Compound & Symmetry & System & Method & Result \\
\hline
Nb & Im-3m & Si on Nb's site at the 1/2⟨111⟩ edge dislocation, Burgers vector 1/2⟨111⟩, line along ⟨112⟩, glide plane (110), one defect per 8.0 Å of line & GGA-PBEsol & distance from the dislocation core center to the most stable site 0.8 Å \\
gallium nitride & P6$_3$mc & N interstitial at an a-type TED, Burgers vector 1/3⟨11-20⟩, line along [0001], glide plane (1-100), core structure: 5/7 ring, one defect per 10.4 Å of line & r²SCAN & separation between the most favourable binding site and the centre of the dislocation core in charge state +1 0.5 Å; excess Voronoi volume of its most stable site in the clean dislocation core, for charge state +1 -1.6 % \\